DFT results

Task: estimate the GGA-PBEsol result for CdMg7S6Se2 (P3m1).
Answer: theoretical E_g 2.26 eV

Task: estimate the BEEF-vdW result for rhombohedral CdSiF₆ (R3̄, rhombohedral).
Answer: m_e* 0.63 m₀